Formula, Case, Method, Remark, Increase in potential energy at t = 67.2 fs [eV]
"amorphous HfO2 with 6.7 OH per nm², then modified (added HCl: 0.8 per nm²)", "recoil ejection of Cl from the surface, Cl atom 1.27 Å below the topmost atom, with 1 Cl-Hf bond to the surface, 6.928 eV recoil along the outward surface normal, 1.19 nm² cell, 0 K, single trajectory", r2SCAN molecular dynamics, a learned potential made the glass, 3.04